{"compound": "Lu,Ta-codoped polar orthorhombic Hf0.5Zr0.5O2 (Pca2₁) with 12.5% Lu and 12.5% Ta on the cation sites", "system": "σ = 0, Hf12Zr12Lu4Ta4O64 SQS (one configuration), homogeneous P reversal through P4_2/nmc", "method": "r2SCAN", "remark": "the same calculation in r2SCAN+rVV10 missed its lab check; real films switch at far lower fields", "intrinsic coercive field from the path's steepest slope (forward) [MV/cm]": 11.6, "intrinsic coercive field from the path's steepest slope (backward) [MV/cm]": 12.4}
{"compound": "polar orthorhombic (Pca21) Hf0.5Zr0.5O2 with Sc on 6.25% of the cation sites and compensating vacancies on 1.56% of the O sites", "system": "(001) film at +2% biaxial strain, one quasi-random Hf15Zr15Sc2O63 cell, uniform polarization reversal with oxygen crossing the cation planes, through Pbcm", "method": "r2SCAN+rVV10", "remark": "this method missed its lab check; real films switch at far lower fields", "intrinsic coercive field from the path's steepest slope (forward) [MV/cm]": 16.4, "intrinsic coercive field from the path's steepest slope (backward) [MV/cm]": 15.9}
{"compound": "wurtzite AlN containing 50 at.% scandium relative to total cations", "system": "(0001) epitaxial film, biaxial strain of -3%, alloy modelled by one Al24Sc24N48 SQS, spatially uniform P reversal passing through hexagonal BN-like layers", "method": "r2SCAN+rVV10", "remark": "this method missed its lab check; real films switch at far lower fields", "intrinsic coercive field from the path's steepest slope (forward) [MV/cm]": 22.4, "intrinsic coercive field from the path's steepest slope (backward) [MV/cm]": 22.0}
{"compound": "AlN (wurtzite), In content 16.7% of all cation sites, adjacent basal planes filled in turn by In", "system": "unstressed, Al40In8N48 simulation cell, collective (uniform) polarization switching through a layered hexagonal intermediate structure", "method": "LDA", "remark": "the same calculation in r2SCAN+rVV10 missed its lab check; real films switch at far lower fields", "intrinsic coercive field from the path's steepest slope (forward) [MV/cm]": 33.1, "intrinsic coercive field from the path's steepest slope (backward) [MV/cm]": 33.5}
{"compound": "wurtzite GaN containing 25 at.% scandium relative to total cations", "system": "(0001) epitaxial film, biaxial strain of 0%, alloy modelled by one Ga36Sc12N48 SQS, spatially uniform P reversal passing through hexagonal BN-like layers", "method": "r2SCAN", "remark": "the same calculation in r2SCAN+rVV10 missed its lab check; real films switch at far lower fields", "intrinsic coercive field from the path's steepest slope (forward) [MV/cm]": 30.2, "intrinsic coercive field from the path's steepest slope (backward) [MV/cm]": 30.5}
{"compound": "polar orthorhombic (Pca21) Hf0.5Zr0.5O2 with Y on 6.25% of the cation sites, Ge on 3.12% of the cation sites and compensating vacancies on 1.56% of the O sites", "system": "stress-free, one quasi-random Zr15Hf14Y2GeO63 cell, uniform polarization reversal with oxygen crossing the cation planes, through Pbcm", "method": "LDA", "remark": "the same calculation in r2SCAN+rVV10 missed its lab check; real films switch at far lower fields", "intrinsic coercive field from the path's steepest slope (forward) [MV/cm]": 19.7, "intrinsic coercive field from the path's steepest slope (backward) [MV/cm]": 18.7}
{"compound": "Ga,Ta-codoped polar orthorhombic ZrO2 (Pca2₁) with 6.25% Ga and 6.25% Ta on the cation sites", "system": "zero stress, single Zr28Ga2Ta2O64 SQS cell, homogeneous polarization switching with polar and spacer layers interchanged", "method": "r2SCAN", "remark": "the same calculation in r2SCAN+rVV10 missed its lab check; another path to the same state is lower; real films switch at far lower fields", "intrinsic coercive field from the path's steepest slope (forward) [MV/cm]": 8.5, "intrinsic coercive field from the path's steepest slope (backward) [MV/cm]": 6.8}
{"compound": "Si-doped polar orthorhombic Hf0.5Zr0.5O2 (Pca2₁) with Si on 6.25% of cation sites", "system": "(111) epitaxial film, biaxial strain of 0%, alloy modelled by one Hf15Zr15Si2O64 SQS, spatially uniform switching by oxygen transit through the metal planes, via Pbcm", "method": "r2SCAN+rVV10", "remark": "this method missed its lab check; real films switch at far lower fields", "intrinsic coercive field from the path's steepest slope (forward) [MV/cm]": 18.5, "intrinsic coercive field from the path's steepest slope (backward) [MV/cm]": 19.6}
{"compound": "polar orthorhombic (Pca21) Hf0.5Zr0.5O2 with Y on 6.25% of the cation sites and compensating vacancies on 1.56% of the O sites", "system": "(001) film at -2% biaxial strain, one quasi-random Hf15Zr15Y2O63 cell, uniform polarization reversal through the tetragonal structure", "method": "LDA", "remark": "the same calculation in r2SCAN+rVV10 missed its lab check; real films switch at far lower fields", "intrinsic coercive field from the path's steepest slope (forward) [MV/cm]": 8.6, "intrinsic coercive field from the path's steepest slope (backward) [MV/cm]": 7.8}
{"compound": "La-doped polar orthorhombic Hf0.5Zr0.5O2 (Pca2₁) with La on 6.25% of cation sites and charge-compensating vacancies on 1.56% of O sites", "system": "(111) epitaxial film, biaxial strain of +1%, alloy modelled by one Hf15Zr15La2O63 SQS, spatially uniform switching by oxygen transit through the metal planes, via Pbcm", "method": "r2SCAN+rVV10", "remark": "this method missed its lab check; real films switch at far lower fields", "intrinsic coercive field from the path's steepest slope (forward) [MV/cm]": 17.4, "intrinsic coercive field from the path's steepest slope (backward) [MV/cm]": 16.0}
{"compound": "polar orthorhombic (Pca21) Hf0.5Zr0.5O2 with Gd on 6.25% of the cation sites and compensating vacancies on 1.56% of the O sites", "system": "(001) film at -3% biaxial strain, one quasi-random Hf15Zr15Gd2O63 cell, uniform polarization reversal with oxygen crossing the cation planes, through Pbcm", "method": "LDA", "remark": "the same calculation in r2SCAN+rVV10 missed its lab check; real films switch at far lower fields", "intrinsic coercive field from the path's steepest slope (forward) [MV/cm]": 19.1, "intrinsic coercive field from the path's steepest slope (backward) [MV/cm]": 20.0}
{"compound": "wurtzite GaN containing 16.7 at.% lanthanum relative to total cations", "system": "(0001) epitaxial film, biaxial strain of 0%, alloy modelled by one Ga40La8N48 SQS, spatially uniform P reversal passing through hexagonal BN-like layers", "method": "r2SCAN+rVV10", "remark": "this method missed its lab check; real films switch at far lower fields", "intrinsic coercive field from the path's steepest slope (forward) [MV/cm]": 38.9, "intrinsic coercive field from the path's steepest slope (backward) [MV/cm]": 39.6}